Simulation summary

| Formula | Symmetry | Method | Remark | E_form [eV/atom] |
|---|---|---|---|---|
| CrWB8 | Pmmm | r²SCAN | - | -0.18 |
| Zn7S3Te2Se2 | Imm2, #44 | PBEsol | - | -0.62 |
| PbSnZn2Cu4S8 | Pm, #6 | SOGGA | doubtful: it includes the strain energy of another functional's geometry | -0.39 |
| IrTiO4 | I41md, #109 | PBEsol | - | -1.93 |
| Al2Ga7InAs2Sb8 | Pm, #6 | PBEsol | - | -0.14 |
| Cu5Co5Ru2 | P3m1, #156 | r2SCAN+rVV10 | doubtful: it includes the strain energy of another functional's geometry | 0.14 |
| Pd2Ti3Hf | P4mm, #99 | r2SCAN+rVV10 | - | -0.47 |
| Sn2SiGeO6 | C2/m, #12 | rev-vdW-DF2 | - | -1.78 |
| Zn3MgO4 | Pmmm, #47 | HSE06 | doubtful: it includes the strain energy of another functional's geometry | -1.78 |
| W2CoNi2Si4 | Imm2 | optB88-vdW | doubtful: it includes the strain energy of another functional's geometry | -0.01 |
| YAuBi2 | P4/nmm | r²SCAN | doubtful: it includes the strain energy of another functional's geometry | -0.56 |
| CaNd2Ni4Ga2 | C2/m | r²SCAN | doubtful: it includes the strain energy of another functional's geometry | -0.46 |
| Al3AgCuSc | P63/mmc, #194 | revTPSS | doubtful: it includes the strain energy of another functional's geometry | -0.24 |
| ZrNa2Ge2O7 | P-1, #2 | HSE06 | - | -2.27 |
| Mo4Ta2BC3 | Amm2, #38 | HSE06 | doubtful: it includes the strain energy of another functional's geometry | 0.05 |
| Pb2Cd2P3Sb | C2, #5 | r²SCAN | - | 0.03 |
| K2PtCl6-type HfRb2Cl6 | - | HSE06 | - | -2.14 |
| SnPt2Ca2 | Immm, #71 | r²SCAN | - | -1.00 |
| Zr3TaW8 | P3m1 | PBEsol | - | -0.06 |
| NaTePO5 | P-1, #2 | r2SCAN-L | doubtful: it includes the strain energy of another functional's geometry | -1.85 |
| PbPdF6 | R-3m, #166 | r²SCAN | - | -1.94 |
| La2H4BrCl | P2/m, #10 | vdW-DF-cx | doubtful: it includes the strain energy of another functional's geometry | -1.35 |
| Hf2TiSi2 | C2/m | rev-vdW-DF2 | doubtful: it includes the strain energy of another functional's geometry | -0.68 |
| CrCuBaAs2 | I-4m2, #119 | PET-OMat-S (machine-learned potential) | - | -0.53 |
| AgPt2IrO6 | R3, #146 | PBEsol | - | -0.34 |
| HfTi2C3 | I4/mmm | HSE06 | doubtful: it includes the strain energy of another functional's geometry | -0.97 |
| TiZrHf2Ba4S12 | I4mm, #107 | vdW-DF-cx | doubtful: it includes the strain energy of another functional's geometry | -2.09 |
| TaBaNO2 | Imma, #74 | r²SCAN | - | -2.68 |
| WTi4 | P21/m, #11 | optPBE-vdW | doubtful: it includes the strain energy of another functional's geometry | 0.03 |
| Zn3MgCa2Sr2 | Fmmm, #69 | MS-B86bl | doubtful: it includes the strain energy of another functional's geometry | -0.08 |
| SrLi2AsH | Cmcm, #63 | PET-OMAD-S (machine-learned potential) | - | -0.78 |
| CaZn4Al2 | I4/mmm | optB86b-vdW | doubtful: it includes the strain energy of another functional's geometry | -0.16 |